DFT results

1. rhombohedral In5N4P (R3m), -2.25% [0001] uniaxial strain: HSE06 calculated band gap 0.00 eV